compound; space group; functional; tuned fraction of short-range exact exchange [%]; Wannier spread Ω of the orbital used for tuning [Å²]
rhombohedral AuRb3Se2; No. 167; an optimally tuned hybrid (PBE-based); 40.6; 3.10
triclinic As7Cs6RbS15Si; No. 1; an optimally tuned hybrid (PBE-based); 31.1; 2.25
orthorhombic AsO5Ta; No. 36; an optimally tuned hybrid (PBE-based); 24.3; 1.10
Zr2TiO6; P42/mnm; an optimally tuned hybrid (PBE-based); 23.6; 1.11
monoclinic Bi2InS12Y5; No. 15; an optimally tuned hybrid (PBE-based); 24.2; 6.02
ZnBeS2; I-42d; an optimally tuned hybrid (PBE-based); 32.2; 2.06
orthorhombic AsInTeZn; No. 31; an optimally tuned hybrid (PBE-based); 31.8; 3.43
rhombohedral KPSn; No. 160; an optimally tuned hybrid (PBE-based); 19.3; 5.68
(AsH3)(H2S)7(As4S4)4; P1; an optimally tuned hybrid (PBE-based); 26.7; 1.97
orthorhombic BiLiS2; No. 67; an optimally tuned hybrid (PBE-based); 25.8; 2.14
orthorhombic Ag2BaSe4Si; No. 23; an optimally tuned hybrid (PBE-based); 33.4; 2.71
monoclinic BeGaN3Si; No. 4; an optimally tuned hybrid (PBE-based); 29.1; 1.29
tetragonal ordered Mg0.8Cd0.2S; No. 82; an optimally tuned hybrid (PBE-based); 36.4; 2.36
SiSe2; P21/c; an optimally tuned hybrid (PBE-based); 39.5; 2.16
tetragonal GaIn2LiSb2Te2; No. 115; an optimally tuned hybrid (PBE-based); 24.0; 4.43
CdAl2SiSb4; I-42m; an optimally tuned hybrid (PBE-based); 27.5; 4.82
wolframite-type gallium tantalate; -; an optimally tuned hybrid (PBE-based); 24.6; 1.05
tetragonal tantalum pentoxide; No. 139; an optimally tuned hybrid (PBE-based); 25.0; 1.13
BaSrAlTaO6; F-43m; an optimally tuned hybrid (PBE-based); 25.8; 1.54
SbB4As3O16; P-4; an optimally tuned hybrid (PBE-based); 30.7; 1.67
orthorhombic Bi2O12PbSc2Sn; No. 35; an optimally tuned hybrid (PBE-based); 22.8; 0.95
rhombohedral cadmium metastannate; No. 161; an optimally tuned hybrid (PBE-based); 23.2; 0.99
MgZnO2; Fd-3m; an optimally tuned hybrid (PBE-based); 28.3; 0.95
tetragonal Al8BeO16Zn3; No. 115; an optimally tuned hybrid (PBE-based); 35.2; 0.84